| Formula | Symmetry | Case | Functional | Remark | Result |
|---|---|---|---|---|---|
| amorphous In-Ga-O with In:Ga = 2:1 | - | O atom (bonded to 2 In and 2 Ga; 2.55 Å from the defect) at an O vacancy holding one H (charge -1; as H on metal; the missing O was bonded to 2 In and 1 Ga; nearest metals Ga at 1.9 Å, In at 2.1 Å, In at 2.3 Å, In at 3.2 Å and Ga at 3.3 Å) | HSE06 on r2SCAN geometries | such values missed their lab check; a learned potential made the glass; metals trap two of the electrons, and in HSE06 such forms are almost never as stable as charge +1 | ¹⁷O quadrupolar coupling constant C_Q -3.32 MHz |
| an extra Rh atom in amorphous Ta3N5 | - | charge -1, mean over cells' lowest sites | r²SCAN | a learned potential made the glass; charge or spin leaves the guest in some cells | Bader charge of Rh 0.24 e; total spin moment of the cell 0.0 μB |
| surface step CHCHCCHCCHCH* → CHCHCCHC* + C2H2* on aluminum/copper-terminated η2-CuAl(001), cell axes b < c < a | - | - | optB88-vdW//rev-vdW-DF2 | not checked against measurements | reaction energy at infinite separation of the adsorbed species 1.02 eV |
| wurtzite Zn0.67Mg0.33O with 4.17% Ca on the cation sublattice | - | stress-free, one quasi-random Zn30Mg16Ca2O48 cell, uniform polarization reversal through the layered hexagonal structure | r2SCAN+rVV10 | this method missed its lab check; real films switch at far lower fields | intrinsic coercive field from the maximum slope of the switching path, forward 10.5 MV/cm; ideal coercive field from the steepest point of the switching energy profile, backward 10.7 MV/cm |
| one Ne atom on free-standing monolayer 1H-MoS2 with a vacancy of one Mo and all its six S neighbours | - | in its physisorption well | r2SCAN+rVV10 | - | d_⊥ from the sheet midplane 2.86 angstrom; radial distance from the surface normal through the defect centre 0.05 angstrom; Bader charge on Ne -0.02 e; minimum Ne(guest)–S(sheet) distance 3.59 angstrom; minimum Ne(guest)–Mo(sheet) distance 4.18 angstrom; maximum atomic displacement in the sheet 0.00 angstrom |
| reaction Al(C2H5)2(dmap)* → Al(C2H5)(dmap)* + C2H5* on Al-terminated NiAl(100) | - | dmap: 1-dimethylamino-2-propoxide | optB88-vdW//rev-vdW-DF2 | this method puts whole depositions too far uphill | reaction energy at infinite separation of the adsorbed species -0.72 eV |
| molybdenum disilicide (MoSi2) | I4/mmm | Fe diffusion via vacancies, on Mo's site, paired with a vacancy of Mo | PBEsol on r2SCAN geometries | not checked against measurements; an upper bound; activation energies built on it missed their lab check | activation energy for migration within the (001) plane 6.07 eV; upper limit on the migration energy for diffusion in all three dimensions 7.16 eV; energy of the highest solute–vacancy exchange transition state above the lowest-energy solute–vacancy pair 4.30 eV |
| a 2-atom Mg cluster on hydroxylated α-Al2O3(0001), with 15.3 bridging OH per nm² | - | lowest form found, unreacted with the surface | HSE06+D3(BJ)//r2SCAN+rVV10 | the same calculation in r2SCAN+rVV10 missed its lab check; the flat form isn't level | energy per atom to break the cluster up completely into isolated adatoms on the surface -0.02 eV; dissociation energy for loss of one atom as an isolated adatom -0.03 eV; binding energy per atom relative to free atoms (positive = bound) 0.57 eV |
| the second transition state in the aqueous oxidation of the Si-Si bond of Si(SiH3)2F-SiH3 (a cluster model of silicon) by H2O2 with NH3 | - | 3 further explicit waters, etchant at 1 mol/L, its parts already together, multistep oxidation; at this point: Si-O forms, Si-Si breaks, O-O breaks and H transfer | ωB97M-V/SMD//B3LYP-D4 | - | Wiberg bond index (WBI) for the Si-Si bond to the departing group 0.68; IAO-derived charge of the silicon center 0.78 e; intrinsic atomic orbital (IAO) charge of the departing silicon 0.26 e |
| α-AlF3(01-12) at its sixfold site | - | ligand transfer F* + Al(C2H5)3 → C2H5* + AlF(C2H5)2, which hands C2H5 to a top Al atom (originally bonded to 6 F), 1.92 nm² cell | rev-vdW-DF2//r2SCAN+rVV10 | not checked against measurements; the product has a lower form | reaction energy from the most stable bound state found to the separated products 2.75 eV |
| clean Pt(111) | - | B atom (in BCl2; bonded to 2 Cl, and to 2 Pt of the surface) of the adsorbed product of the step BCl3 → BCl2* + Cl*, coverage 0.94 per nm² | RPBE ΔSCF on r2SCAN+rVV10 geometries | its lab check passed, but had no case like this; the program warned about the relaxation's electronic state; the product may have lower forms | E_B(B 1s) (E_F = 0, calibrated to one experimental line) 190.50 eV |
| SiO2 on the (0001) and (000-1) surfaces of 4H-SiC | - | Si atom (bonded to 3 O at 1.60 to 1.66 Å and 1 C at 2.03 Å; 1.2 Å from the defect's centre; 1.1 Å into the amorphous SiO2 from the interface at the C face (000-1) of 4H-SiC) at an O vacancy (charge 0; 0.7 Å into the amorphous SiO2 from the interface at the C face (000-1) of 4H-SiC) in a stack | PBEsol ΔSCF on HSE06 geometries | atoms' shifts narrowly missed their lab check; one small model of the interface; the frozen core made Si's shifts 12% too large in test molecules | Si 2p BE shift vs. the same atom without the defect -0.30 eV; Si 2p ΔBE, initial-state part (with defect minus without, same atom) 0.09 eV; contribution of final-state screening to the silicon 2p XPS shift compared with the same atom without the defect -0.39 eV |
| amorphous Ga-Zn-O with Ga:Zn = 5:1 | - | O atom (neighbours Ga at 1.81 Å (which has 4 O), Ga at 1.91 Å (3 O), Zn at 1.94 Å (4 O); 3.16 Å from the defect) at an O vacancy (charge 0; the missing O was bonded to 3 Ga; nearest metals Ga at 1.6 Å, Ga at 1.6 Å, Ga at 2.9 Å, Zn at 3.7 Å and Ga at 3.7 Å), 1 eV broadening, energy scale calibrated to ZnO's measured peak | LAK with a full core hole on r2SCAN geometries | not checked against measurements; a learned potential made the glass | O K-edge σ_abs at peak 1 of 3 0.92 Mb; σ_abs at O K-edge peak 2 of 3 1.04 Mb; O K-edge XANES peak cross-section (peak 3 of 3) 0.35 Mb |
| cleavage of SiH2I2* into SiHI2* + H* on a CoSi2(111) slab terminated by Si and pre-covered by 3.6 CO per nm² | - | 1.12 nm² cell | r2SCAN+rVV10//rev-vdW-DF2 | the same calculation in rev-vdW-DF2 missed its lab check on clean surfaces' barriers; the clean surface's value is doubtful | coverage-induced shift of the transition-state energy from its clean-surface value, both relative to the gas phase 0.34 eV |
| the reaction Ru(acac)2(CO)2* → Ru(acac)2(CO)* + CO* on Ru(10-15) precovered with 5.9 NH per nm² | - | 1.69 nm² cell, acac: acetylacetonate | harmonic transition-state theory on optB88-vdW//rev-vdW-DF2 | the same calculation in rev-vdW-DF2 missed its lab check on clean surfaces' barriers; the layer rearranges into a higher form than its reference, and a lower one may exist; the search may have missed a lower arrangement of the layer; the barrier may be far too high, as the top wasn't joined to the reactant; no saddle, as the path falls straight to the products; may be too fast, as any rise to the separated fragments isn't counted | log₁₀ of the forward rate constant k_f (s⁻¹) at 200 °C 8.1; log₁₀ of the forward rate constant k_f (s⁻¹) at 300 °C 8.7; log₁₀ of the forward rate constant k_f (s⁻¹) at 400 °C 9.1; log10 of the unblocked reaction probability per gas-surface encounter at 300 °C (no blocking by the layer) 0.0 |
| bare Mo(110) | - | O atom (bonded to C, and to 3 Mo of the surface) of intact adsorbed Ru(acac)3, coverage 0.65 per nm² | PBEsol ΔSCF on r2SCAN+rVV10 geometries | its lab check passed, but had no case like this; partly dissociated, with a bond stretched by over 18%; at best metastable, as a reacted form is lower | E_B(O 1s) (E_F = 0, calibrated to one experimental line) 532.28 eV |